Computed values

Crystal  Space group  Functional  Rigidity modulus [GPa]  Young's modulus E [GPa]
trigonal NiGeTeO$_{6}$  P312  r2SCAN+U  82  211
T2-Ta$_{5}$SiB$_{2}$  -  r²SCAN  178  434
RbY(SeO3)2  Pnma  r2SCAN+rVV10  19  46
tetragonal BaS$_{3}$  P$\bar{4}$2$_{1}$m  r²SCAN  23  58
cubic Ca$_{3}$AsI$_{3}$  I4$_{1}$32  r2SCAN+rVV10  18  44
monoclinic YMoN$_{3}$  C2/c  r²SCAN  43  105
orthorhombic Nb$_{4}$O$_{5}$  Cmmm  r²SCAN  116  297
rock-salt YN  Fm-3m  r²SCAN  129  308